DFT results

## hcp Co in P63/mmc, (0001) surface, 13.9 Å film
HSE06 results
remark: doubtful: it includes the strain energy of another functional's geometry
surface energy σ: 0.88 J m-2
observed: Co (β (HCP), P63/mmc): mean surface energy 2.1 J/m²

## (010)-oriented Sn3Si6C surface in Imm2, 5.9 Å film
HSE06 results
remark: doubtful: it includes the strain energy of another functional's geometry
surface energy σ: 1.07 J m-2

## (110)-oriented BiScSe surface in P4/nmm, 10.8 Å film
LDA results
remark: doubtful: it includes the strain energy of another functional's geometry
surface energy σ: 0.54 J m-2

## (11-20)-oriented AuCaAs surface in P-6m2, 6.5 Å film
BEEF-vdW results
remark: doubtful: it includes the strain energy of another functional's geometry
surface energy σ: 0.68 J m-2

## (110)-oriented Cu4Pd5 surface in I4/mmm, 17.0 Å film
HSE06 results
remark: doubtful: it includes the strain energy of another functional's geometry
surface energy σ: 1.45 J m-2

## (11-20)-oriented InNbS2 surface in P-6m2, 6.6 Å film
PBEsol results
surface energy σ: 1.20 J m-2

## (001)-oriented CuSrGe surface in P213, 12.9 Å film
PET-MAD-S 1.6 (machine-learned potential) results
surface energy σ: 0.87 J m-2

## (10-10)-oriented In3Pd2Ca3Ge surface in P-62m, 19.7 Å film
SevenNet-0 (machine-learned potential) results
surface energy σ: 0.62 J m-2

## Fr2RbNbTe4 in I-42m, (100) surface, 13.8 Å film
r2SCAN results
remark: doubtful: the cells may differ in a second way, such as a distortion that only some of them made, so their differences needn't come from the stated change
surface energy σ: 0.14 J m-2

## (10-10)-oriented Sn2Ga3RhY3 surface in P-62m, 12.4 Å film
N12 results
remark: doubtful: it includes the strain energy of another functional's geometry
surface energy σ: 1.05 J m-2

## (11-20)-oriented Al3Cu2Rh surface in P-3m1, 6.3 Å film
PBEsol results
surface energy σ: 1.50 J m-2

## (11-20)-oriented GaPtBa2 surface in R3m, 4.5 Å film
PBEsol results
surface energy σ: 0.51 J m-2

## (110)-oriented Cu4PdPt5 surface in P4/mmm, 7.7 Å film
PBEsol results
surface energy σ: 2.11 J m-2

## (10-10)-oriented SnLiS2 surface in R-3m, 6.5 Å film
HSE06 results
remark: doubtful: it includes the strain energy of another functional's geometry
surface energy σ: 0.22 J m-2

## (100)-oriented D022 Al3Nb surface in I4/mmm, 5.7 Å film
vdW-DF-cx results
remark: doubtful: it includes the strain energy of another functional's geometry
surface energy σ: 2.37 J m-2

## Sr2Pt2Al3 in C2/m, (001) surface, 6.5 Å film
MACE-MPA-0 (machine-learned potential) results
surface energy σ: 0.95 J m-2

## NiCu2Si in I-4m2, (100) surface, 5.4 Å film
PBEsol results
surface energy σ: 1.93 J m-2

## (100)-oriented Ta2Zr3C5 surface in C2/m, 4.7 Å film
HSE06 results
remark: doubtful: it includes the strain energy of another functional's geometry
surface energy σ: 4.57 J m-2

## (010)-oriented CdSiN2 surface in Pna21, 16.7 Å film
HISS results
remark: doubtful: it includes the strain energy of another functional's geometry
surface energy σ: 1.96 J m-2

## (010)-oriented CoMgAs surface in Pnma, 3.9 Å film
HSE06 results
remark: doubtful: it includes the strain energy of another functional's geometry
surface energy σ: 1.12 J m-2

## rock-salt ThC in Fm-3m, (001) surface, 5.3 Å film
r2SCAN results
surface energy σ: 0.77 J m-2

## Zr3ZnO in Cmcm, (110) surface, 9.7 Å film
SevenNet-0 (machine-learned potential) results
surface energy σ: 1.04 J m-2

## (0001)-oriented In2Ni2Mg3 surface in R-3m, 13.9 Å film
rev-vdW-DF2 results
remark: doubtful: it includes the strain energy of another functional's geometry
surface energy σ: 1.03 J m-2

## (100)-oriented Ag4Au3 surface in C2/m, 12.3 Å film
EAM (force field) results
surface energy σ: 1.16 J m-2